Computed values

1. BaCaCu$_{2}$Ga$_{2}$ (P$\bar{3}$m1): r2SCAN R at λ = 450 nm 59 %, R at λ = 550 nm 70 %, R at λ = 633 nm 67 %, R at λ = 650 nm 67 %
2. HfRhTi (P4/nmm): r2SCAN R at λ = 450 nm 47 %, R at λ = 550 nm 63 %, R at λ = 633 nm 60 %, R at λ = 650 nm 60 %
3. AuInPtTe$_{3}$ (Cmcm): r2SCAN+rVV10 R at λ = 450 nm 60 %, R at λ = 550 nm 57 %, R at λ = 633 nm 63 %, R at λ = 650 nm 64 %
4. HfNiRhSn (F$\bar{4}$3m): r2SCAN R at λ = 450 nm 46 %, R at λ = 550 nm 45 %, R at λ = 633 nm 44 %, R at λ = 650 nm 42 %
5. Na2BaCd2Sn2 (R-3m): r2SCAN R at λ = 450 nm 50 %, R at λ = 550 nm 45 %, R at λ = 633 nm 44 %, R at λ = 650 nm 45 %
6. CsIrRhSb$_{2}$ (I$\bar{4}$m2): r2SCAN+rVV10 R at λ = 450 nm 38 %, R at λ = 550 nm 44 %, R at λ = 633 nm 42 %, R at λ = 650 nm 41 %
7. Fe$_{2}$O$_{7}$Sc$_{2}$ (Fd$\bar{3}$m): r2SCAN+U R at λ = 450 nm 26 %, R at λ = 550 nm 17 %, R at λ = 633 nm 18 %, R at λ = 650 nm 18 %
8. Mg6PtIn (R-3m): r2SCAN R at λ = 450 nm 72 %, R at λ = 550 nm 75 %, R at λ = 633 nm 75 %, R at λ = 650 nm 76 %
9. Ga$_{2}$Li$_{3}$Pd$_{4}$ (P$\bar{3}$m1): r2SCAN R at λ = 450 nm 51 %, R at λ = 550 nm 67 %, R at λ = 633 nm 73 %, R at λ = 650 nm 73 %
10. AgCu$_{7}$ (C2/m): r2SCAN R at λ = 450 nm 57 %, R at λ = 550 nm 67 %, R at λ = 633 nm 73 %, R at λ = 650 nm 75 %
11. Ga$_{4}$Ge$_{2}$Mg$_{3}$ (P$\bar{6}$2m): r2SCAN R at λ = 450 nm 69 %, R at λ = 550 nm 68 %, R at λ = 633 nm 64 %, R at λ = 650 nm 63 %
12. Ag$_{2}$LaNi (Cmcm): r2SCAN R at λ = 450 nm 48 %, R at λ = 550 nm 53 %, R at λ = 633 nm 55 %, R at λ = 650 nm 55 %
13. C14 Laves phase Fe$_{2}$Ti: r2SCAN R at λ = 450 nm 51 %, R at λ = 550 nm 62 %, R at λ = 633 nm 63 %, R at λ = 650 nm 63 %
14. GaRuV$_{2}$ (Immm): r2SCAN R at λ = 450 nm 57 %, R at λ = 550 nm 58 %, R at λ = 633 nm 56 %, R at λ = 650 nm 57 %
15. BaNi$_{2}$SbSn (P4/nmm): r2SCAN R at λ = 450 nm 29 %, R at λ = 550 nm 34 %, R at λ = 633 nm 49 %, R at λ = 650 nm 50 %
16. ScHfSn4 (Amm2): r2SCAN R at λ = 450 nm 55 %, R at λ = 550 nm 57 %, R at λ = 633 nm 57 %, R at λ = 650 nm 57 %